{"compound": "Rb₄In₄Po₃Te", "space_group": "Cm, no. 8", "method": "hybrid DFT (HSE06)", "remark": "doubtful: it includes the strain energy of another functional's geometry", "energy of mixing from RbInPo and RbInTe in the Cmcm structure [meV/atom]": 1.198}
{"compound": "Rb₄In₄PoTe₃", "space_group": "Cm, no. 8", "method": "DFT (PBEsol)", "energy of mixing from RbInPo and RbInTe in the Cmcm structure [meV/atom]": 1.240}
{"compound": "Rb₂In₂PoTe", "space_group": "P-1, no. 2", "method": "DFT (PBEsol)", "energy of mixing from RbInPo and RbInTe in the Cmcm structure [meV/atom]": 1.537}